We ran r2SCAN on LaNi3Cu9 (C2/m) and found that its real part of the dielectric constant at a wavelength of 633 nm is -6.1 and its ε″(633 nm) is 20.